With PBEsol on rescaled r2SCAN geometries, we obtain for a free-standing 1.05 nm thick (110) film of RuAl in Pm-3m (5 atomic layers, with 7.9 H atoms/nm² adsorbed in an ordered layer on the top face, 300 K, current along [1-10]) (remark: not checked against measurements; functionals differ widely on its moments) a width-normalized ballistic conductance at ΔEF = -0.2 eV of 13.2 G₀/nm, a width-normalized ballistic conductance at ΔEF = -0.1 eV of 11.6 G₀/nm, a width-normalized ballistic conductance at ΔEF = +0.1 eV of 8.72 G₀/nm and a width-normalized ballistic conductance at ΔEF = +0.2 eV of 7.84 G₀/nm.

Calculations on a freestanding 1.77 nm thick membrane with (001) surface orientation, made of AsNb in I41md (asymmetric slab of 12 atomic layers, ordered F adlayer (8.3 atoms/nm²) on the Nb-terminated top surface, 300 K, transport along the lower-conductivity in-plane <100> direction) with DFT (r2SCAN) (remark: not checked against measurements) yield a width-normalised Sharvin conductance GSh/W of 4.10 G₀/nm, a Sharvin conductance per unit area of 0.180 ×10¹⁵ S/m², an area-normalized ballistic conductance relative to bulk of 3.56 and a bulk-normalized conductivity (CRTA, same τ as bulk) of 2.29.

With PBEsol on rescaled r2SCAN geometries, we obtain for a freestanding 0.72 nm thick membrane with (100) surface orientation, made of Cu in Fm-3m (conduction along [001] at 300 K, 4 atomic planes thick) (remark: not checked against measurements) a width-normalized ballistic conductance at ΔEF = -0.2 eV of 9.53 G₀/nm, a width-normalized ballistic conductance at ΔEF = -0.1 eV of 9.73 G₀/nm, a width-normalized ballistic conductance at ΔEF = +0.1 eV of 10.8 G₀/nm and a width-normalized ballistic conductance at ΔEF = +0.2 eV of 11.1 G₀/nm.

With DFT (r2SCAN), we obtain for a freestanding 0.39 nm thick membrane with (001) surface orientation, made of MoSi2 in I4/mmm (3-atomic-layer slab, both surfaces Si-terminated, unrelaxed spacing of 1.29 Å to the subsurface Mo layer, T = 300 K, transport along [010]) (remark: not checked against measurements; the relaxation wasn't fully converged; magnetic here, unlike the bulk, perhaps spuriously; functionals differ widely on its moments) a width-normalized ballistic conductance at ΔEF = -0.2 eV of 7.00 G₀/nm, a width-normalized ballistic conductance at ΔEF = -0.1 eV of 5.92 G₀/nm, a width-normalized ballistic conductance at ΔEF = +0.1 eV of 5.00 G₀/nm and a width-normalized ballistic conductance at ΔEF = +0.2 eV of 5.18 G₀/nm.

Calculations on a freestanding 3.01 nm thick membrane with (111) surface orientation, made of AlRh in Pm-3m (35 atomic layers, Al-terminated on both sides, T = 300 K, transport along [10-1]) with PBEsol + non-self-consistent spin-orbit coupling on rescaled r2SCAN geometries (remark: not checked against measurements) yield a width-normalised Sharvin conductance GSh/W of 14.6 G₀/nm, a Sharvin conductance per unit area of 0.376 ×10¹⁵ S/m², an area-normalized ballistic conductance relative to bulk of 0.893 and a bulk-normalized conductivity (CRTA, same τ as bulk) of 0.681.

Calculations on a free-standing 0.48 nm thick (0001) film of MoP in P-6m2 (3 atomic layers, both faces P-terminated, 300 K, current along [11-20]) with DFT (r2SCAN) (remark: not checked against measurements; a lower magnetic state may have been missed) yield a width-normalised Sharvin conductance GSh/W of 7.88 G₀/nm, a Sharvin conductance per unit area of 1.28 ×10¹⁵ S/m², an area-normalized ballistic conductance relative to bulk of 2.13 and a bulk-normalized conductivity (CRTA, same τ as bulk) of 1.25.

With DFT (r2SCAN), we obtain for a free-standing 1.71 nm thick (0001) film of Ru in P63/mmc (8 atomic layers, with 7.9 H atoms/nm² adsorbed in an ordered layer on the top face, 300 K, current along [1-100]) (remark: not checked against measurements) a width-normalized ballistic conductance at ΔEF = -0.2 eV of 30.5 G₀/nm, a width-normalized ballistic conductance at ΔEF = -0.1 eV of 31.0 G₀/nm, a width-normalized ballistic conductance at ΔEF = +0.1 eV of 31.1 G₀/nm and a width-normalized ballistic conductance at ΔEF = +0.2 eV of 32.8 G₀/nm.

Calculations on a freestanding 0.73 nm thick membrane with (010) surface orientation, made of SiTi in Pnma (conduction along [100] at 300 K, 4 atomic planes thick) with PBEsol on rescaled r2SCAN geometries (remark: not checked against measurements) yield a width-normalised Sharvin conductance GSh/W of 2.30 G₀/nm, a Sharvin conductance per unit area of 0.247 ×10¹⁵ S/m², an area-normalized ballistic conductance relative to bulk of 0.974 and a bulk-normalized conductivity (CRTA, same τ as bulk) of 0.547.

Calculations on a free-standing 0.73 nm thick (111) film of W in Im-3m (8 atomic layers, 300 K, current along [10-1]) with DFT (r2SCAN) (remark: not checked against measurements; magnetic here, unlike the bulk, perhaps spuriously; functionals differ widely on its moments) yield a width-normalised Sharvin conductance GSh/W of 5.02 G₀/nm, a Sharvin conductance per unit area of 0.531 ×10¹⁵ S/m², an area-normalized ballistic conductance relative to bulk of 0.671, a bulk-normalized conductivity (CRTA, same τ as bulk) of 0.246 and a relative contribution of the majority spin channel to the total ballistic conductance of 51 %.

Calculations on a freestanding 1.18 nm thick membrane with (111) surface orientation, made of Al3Sc in Pm-3m (5-atomic-layer slab, ordered Cl adsorption on the top side at a coverage of 3.5 × 10¹⁴ atoms/cm², conduction along [10-1] at 300 K) with PBEsol on rescaled r2SCAN geometries (remark: not checked against measurements) yield a width-normalised Sharvin conductance GSh/W of 4.46 G₀/nm, a Sharvin conductance per unit area of 0.294 ×10¹⁵ S/m², an area-normalized ballistic conductance relative to bulk of 0.509, a bulk-normalized conductivity (CRTA, same τ as bulk) of 0.217 and a ballistic conductance relative to the clean film along the same crystal direction of 0.841.

With RPBE on rescaled r2SCAN geometries, we obtain for a freestanding 2.23 nm thick membrane with (110) surface orientation, made of AlNi in Pm-3m (conduction along [1-10] at 300 K, 11 atomic planes thick) (remark: not checked against measurements) a width-normalised Sharvin conductance GSh/W of 27.1 G₀/nm, a Sharvin conductance per unit area of 0.925 ×10¹⁵ S/m², an area-normalized ballistic conductance relative to bulk of 0.928 and a bulk-normalized conductivity (CRTA, same τ as bulk) of 0.826.

With PBEsol on rescaled r2SCAN geometries, we obtain for a free-standing 0.76 nm thick (100) film of Rh in Fm-3m (4 atomic layers, 300 K, current along [011]) (remark: not checked against measurements; functionals differ widely on its moments) a width-normalized ballistic conductance at ΔEF = -0.2 eV of 21.0 G₀/nm, a width-normalized ballistic conductance at ΔEF = -0.1 eV of 23.6 G₀/nm, a width-normalized ballistic conductance at ΔEF = +0.1 eV of 19.0 G₀/nm and a width-normalized ballistic conductance at ΔEF = +0.2 eV of 15.0 G₀/nm.

With RPBE on rescaled r2SCAN geometries, we obtain for a free-standing 0.51 nm thick (100) film of NiSi in Pnma (8 atomic layers, both faces Si-terminated and cut 0.87 Å above the next Ni layer, 300 K, current along [010]) (remark: not checked against measurements) a width-normalised Sharvin conductance GSh/W of 5.95 G₀/nm, a Sharvin conductance per unit area of 0.887 ×10¹⁵ S/m², an area-normalized ballistic conductance relative to bulk of 1.58 and a bulk-normalized conductivity (CRTA, same τ as bulk) of 1.14.

With DFT (r2SCAN), we obtain for a freestanding 0.67 nm thick membrane with (111) surface orientation, made of Ir in Fm-3m (conduction along [1-21] at 300 K, 3 atomic planes thick) (remark: not checked against measurements) a width-normalized ballistic conductance at ΔEF = -0.2 eV of 17.9 G₀/nm, a width-normalized ballistic conductance at ΔEF = -0.1 eV of 17.6 G₀/nm, a width-normalized ballistic conductance at ΔEF = +0.1 eV of 17.5 G₀/nm and a width-normalized ballistic conductance at ΔEF = +0.2 eV of 16.7 G₀/nm.

With PBEsol on rescaled r2SCAN geometries, we obtain for a freestanding 0.62 nm thick membrane with (100) surface orientation, made of Ag in Fm-3m (conduction along [011] at 300 K, 3 atomic planes thick) (remark: not checked against measurements) a width-normalized ballistic conductance at ΔEF = -0.2 eV of 7.00 G₀/nm, a width-normalized ballistic conductance at ΔEF = -0.1 eV of 7.23 G₀/nm, a width-normalized ballistic conductance at ΔEF = +0.1 eV of 7.85 G₀/nm and a width-normalized ballistic conductance at ΔEF = +0.2 eV of 8.05 G₀/nm.

With PBEsol on rescaled r2SCAN geometries, we obtain for a freestanding 0.75 nm thick membrane with (101) surface orientation, made of Al2Cu in I4/mcm (12-atomic-layer slab, both surfaces Al-terminated, unrelaxed spacing of 0.34 Å to the subsurface Cu layer, T = 300 K, transport along [010]) (remark: not checked against measurements) a width-normalized ballistic conductance at ΔEF = -0.2 eV of 6.78 G₀/nm, a width-normalized ballistic conductance at ΔEF = -0.1 eV of 6.49 G₀/nm, a width-normalized ballistic conductance at ΔEF = +0.1 eV of 7.04 G₀/nm and a width-normalized ballistic conductance at ΔEF = +0.2 eV of 7.35 G₀/nm.